Calculated properties

Task: estimate the optB88-vdW//r2SCAN+rVV10 result for tetrakis(ethylmethylamido)hafnium adsorbed on a full inhibitor layer of ethanol (bound by EtOH → C2H5O* + ½ H2; 6.7 per nm²), less one molecule per cell, on pristine W(110) (simulation cell cross-section 1.48 nm²) (remark: not checked against measurements; the reference layer relaxed to a lower form).
Answer: non-dissociative adsorption energy (negative if bound) -1.06 eV